DFT results

Within GGA-PBEsol, tetragonal LaY3Sc4Pt8 in I4/mmm, no. 139 is found to have an atomic volume of 19 Å^3/atom.

Within rev-vdW-DF2, tetragonal CaMgTe2Mo2O12 in P-4, no. 81 is found to have an E_f of -2.1 eV atom⁻¹.

Within r²SCAN, bismuth on the tellurium site in tetragonal ordered Hg0.5Zn0.5Te in I-42d, no. 122 (1 in every 16 substituted) is found to have a substitution energy E_sub of 1.6 eV.

The (001) surface of PtNiSi in P4/nmm (12.0 Å film) was studied in LDA, where its density of states N(E) averaged over approximately EF ± 0.2 eV equals 0.271 states/eV per atom.